Simulation summary

We ran GGA-PBEsol on the band of the torsion of OH bonded to Si (one mode per cell) at the reacting site before the step Hf-O-H* + AlMe3 → Hf-O-AlMe2* + CH4 (earlier: HfCl4 binds at O-H and loses Cl as HCl, then H2O replaces the grafted group's Cl with OH, releasing HCl (three times)) on α-cristobalite SiO₂(101) surface with 4.9 single silanol groups per nm² (simulation cell of 1.6 nm²) (remark: not checked against measurements) and found that its infrared intensity (per cell, field normal to the surface) is 2.3 km/mol.
When the band of the skeletal bend at C bonded to three C and Hf (mixed with the skeletal bend at CH bonded to two C and Hf; the higher in wavenumber of 2 such; 3 modes per cell) at the reacting site after the step N-H* + Hf(MeCp)2Me(OMe) → N-Hf(MeCp)2(OMe)* + CH4 on (0001) surface of β-Si₃N₄ bearing 6.0 NH₂ and 6.0 NH per square nanometer (simulation cell of 1.5 nm²) is calculated with r²SCAN+rVV10 (remark: not checked against measurements; the product may have lower forms), the infrared intensity (per cell, field normal to the surface) is 3.0 km/mol.
We ran GGA-PBEsol on the band of the bend of SiH bonded to Cl and two Si (the higher in wavenumber of 2 such; one mode per cell) at the reacting site before the step Cl* + H* → HCl(g) (with one atom from each of two neighbouring top atoms that aren't dimerised (SiH-Cl and SiH-H); each site atom also has an outer H) on otherwise H-covered Si(001)-2×1 (2.4 nm² cell) (remark: not checked against measurements) and found that its infrared intensity (per cell, field normal to the surface) is 14 km/mol.
When the band of the bend of OH bonded to Ga and Mo (one mode per cell) at the reacting site before the step O-H* + O-MoO2Cl* → (O)2MoO2* + HCl (earlier: MoO2Cl2 binds at O-H and loses Cl as HCl) on a-InGaZnO₄ with 6.9 surface OH sites per nm² (simulation cell of 1.2 nm²) is calculated with r²SCAN+rVV10 (remark: not checked against measurements; one small patch, and a learned potential made the glass), the infrared intensity (per cell, field normal to the surface) is 2.5 km/mol.